Q: What does HSE06 give for an In vacancy near the interface of Al2O3 on In0.5Ga0.5As(110) (7.0 Å into the In0.5Ga0.5As from interface 2, the lower (110) face of In0.5Ga0.5As against Al2O3, at a site bonded to 4 As) (remark: one site in one model; this method missed its lab check)?
A: The Fermi contact coupling of 75As at the atom carrying the most spin, charge state 0 is 319.6 MHz.

Task: estimate the HSE06 result for a C dangling bond (backed by three C, a C on a Si site of the top layer) with As in place of the C near the interface of SiO2 on the polar faces of 4H-SiC (model 4) (d = 1.1 Å into 4H-SiC, interface 1: SiO2/Si-face 4H-SiC(0001)) (remark: one site in one model; this method missed its lab check).
Answer: Fermi contact coupling of 75As at the atom carrying the most spin, charge state +1 978.6 MHz